Simulation summary

Q: What does r2SCAN give for Si substituting for P in GaAl5PAs5 in Pmm2 (1 in 4)?
A: The lattice parameter along the a axis is 4.001 Å, the lattice parameter b is 3.982 Å, the lattice parameter c is 16.99 Å, the average distance from the dopant site to its 4 nearest neighbors is 2.427 Å and the volumetric strain based on volume per atom is 0.511 %.

Task: estimate the HSE06 result for a neutral S self-interstitial (S_i) in MoW3S6Se2 in P-6m2 (36 atoms per supercell, pure elements as reference) (remark: doubtful: it includes the strain energy of another functional's geometry).
Answer: E_form 1.7 eV